First-principles data

When Sn4Zn3Ba2Ge [P-4m2] is calculated with r2SCAN, the ε_2 at 0.5 eV excluding the intraband (Drude) term is 38, the ε_2 at 0.75 eV excluding the intraband (Drude) term is 23, the ε_2 at 1 eV excluding the intraband (Drude) term is 22, the ε_2 at 1.25 eV excluding the intraband (Drude) term is 21, the ε_2 at 1.5 eV excluding the intraband (Drude) term is 24 and the ε_2 at 2 eV excluding the intraband (Drude) term is 22. We ran r2SCAN on RhNi2 [Cmcm] and found that its ε_2 at 3 eV excluding the intraband (Drude) term is 13 and its ε_2 at 5 eV excluding the intraband (Drude) term is 4.9. When In2AgMg [R-3m] is calculated with r2SCAN, the ε_2 at 0.5 eV excluding the intraband (Drude) term is 136, the ε_2 at 0.75 eV excluding the intraband (Drude) term is 81, the ε_2 at 1 eV excluding the intraband (Drude) term is 61, the ε_2 at 1.25 eV excluding the intraband (Drude) term is 32, the ε_2 at 1.5 eV excluding the intraband (Drude) term is 31 and the ε_2 at 2 eV excluding the intraband (Drude) term is 19. We ran r2SCAN on CuPdZr2 [P4/mmm] and found that its ε_2 at 0.5 eV excluding the intraband (Drude) term is 100, its ε_2 at 0.75 eV excluding the intraband (Drude) term is 79, its ε_2 at 1 eV excluding the intraband (Drude) term is 30, its ε_2 at 1.25 eV excluding the intraband (Drude) term is 21, its ε_2 at 1.5 eV excluding the intraband (Drude) term is 17 and its ε_2 at 2 eV excluding the intraband (Drude) term is 13. When Pd15PtBi4 [P4/mmm] is calculated with r2SCAN, the ε_2 at 3 eV excluding the intraband (Drude) term is 12 and the ε_2 at 5 eV excluding the intraband (Drude) term is 6.5. We ran r2SCAN on LaNiCu2Al4 [R-3m] and found that its ε_2 at 0.5 eV excluding the intraband (Drude) term is 72, its ε_2 at 0.75 eV excluding the intraband (Drude) term is 44, its ε_2 at 1 eV excluding the intraband (Drude) term is 24, its ε_2 at 1.25 eV excluding the intraband (Drude) term is 15, its ε_2 at 1.5 eV excluding the intraband (Drude) term is 15 and its ε_2 at 2 eV excluding the intraband (Drude) term is 18. When SnGa3Mg [Pmmn] is calculated with r2SCAN, the ε_2 at 0.5 eV excluding the intraband (Drude) term is 177, the ε_2 at 0.75 eV excluding the intraband (Drude) term is 95, the ε_2 at 1 eV excluding the intraband (Drude) term is 72, the ε_2 at 1.25 eV excluding the intraband (Drude) term is 60, the ε_2 at 1.5 eV excluding the intraband (Drude) term is 49 and the ε_2 at 2 eV excluding the intraband (Drude) term is 32. We ran r2SCAN on Au6Ca5Sr [Cmmm] and found that its ε_2 at 0.5 eV excluding the intraband (Drude) term is 13, its ε_2 at 0.75 eV excluding the intraband (Drude) term is 5.0, its ε_2 at 1 eV excluding the intraband (Drude) term is 3.6, its ε_2 at 1.25 eV excluding the intraband (Drude) term is 3.3, its ε_2 at 1.5 eV excluding the intraband (Drude) term is 3.2 and its ε_2 at 2 eV excluding the intraband (Drude) term is 3.5. We ran r2SCAN on Al5TiMg2 [I4/mmm] and found that its ε_2 at 0.5 eV excluding the intraband (Drude) term is 57, its ε_2 at 0.75 eV excluding the intraband (Drude) term is 44, its ε_2 at 1 eV excluding the intraband (Drude) term is 41, its ε_2 at 1.25 eV excluding the intraband (Drude) term is 47, its ε_2 at 1.5 eV excluding the intraband (Drude) term is 47 and its ε_2 at 2 eV excluding the intraband (Drude) term is 33. When LaCuAlSi2 [I-4m2] is calculated with r2SCAN, the ε_2 at 0.5 eV excluding the intraband (Drude) term is 33, the ε_2 at 0.75 eV excluding the intraband (Drude) term is 34, the ε_2 at 1 eV excluding the intraband (Drude) term is 34, the ε_2 at 1.25 eV excluding the intraband (Drude) term is 28, the ε_2 at 1.5 eV excluding the intraband (Drude) term is 26 and the ε_2 at 2 eV excluding the intraband (Drude) term is 18. We ran r2SCAN on BaMg4Pd2 [P42/mnm] and found that its ε_2 at 0.5 eV excluding the intraband (Drude) term is 55, its ε_2 at 0.75 eV excluding the intraband (Drude) term is 39, its ε_2 at 1 eV excluding the intraband (Drude) term is 36, its ε_2 at 1.25 eV excluding the intraband (Drude) term is 30, its ε_2 at 1.5 eV excluding the intraband (Drude) term is 21 and its ε_2 at 2 eV excluding the intraband (Drude) term is 12. When Pt4Mg4Sr3 [Immm] is calculated with r2SCAN, the ε_2 at 0.5 eV excluding the intraband (Drude) term is 57, the ε_2 at 0.75 eV excluding the intraband (Drude) term is 38, the ε_2 at 1 eV excluding the intraband (Drude) term is 24, the ε_2 at 1.25 eV excluding the intraband (Drude) term is 26, the ε_2 at 1.5 eV excluding the intraband (Drude) term is 23 and the ε_2 at 2 eV excluding the intraband (Drude) term is 14. When ScYTeS [R3m] is calculated with r2SCAN, the ε_2 at 0.5 eV excluding the intraband (Drude) term is 64, the ε_2 at 0.75 eV excluding the intraband (Drude) term is 46, the ε_2 at 1 eV excluding the intraband (Drude) term is 24, the ε_2 at 1.25 eV excluding the intraband (Drude) term is 19, the ε_2 at 1.5 eV excluding the intraband (Drude) term is 15 and the ε_2 at 2 eV excluding the intraband (Drude) term is 12. When HgInCl [I4/mmm] is calculated with r²SCAN+rVV10, the ε_2 at 0.5 eV excluding the intraband (Drude) term is 0.95, the ε_2 at 0.75 eV excluding the intraband (Drude) term is 0.29, the ε_2 at 1 eV excluding the intraband (Drude) term is 0.13, the ε_2 at 1.25 eV excluding the intraband (Drude) term is 0.13, the ε_2 at 1.5 eV excluding the intraband (Drude) term is 0.76 and the ε_2 at 2 eV excluding the intraband (Drude) term is 5.5. We ran r²SCAN+rVV10 on Bi2CuBa [P4/nmm] and found that its ε_2 at 3 eV excluding the intraband (Drude) term is 13 and its ε_2 at 5 eV excluding the intraband (Drude) term is 5.8. When Rh3ZrY2 [P-3m1] is calculated with r2SCAN, the ε_2 at 3 eV excluding the intraband (Drude) term is 10 and the ε_2 at 5 eV excluding the intraband (Drude) term is 9.6.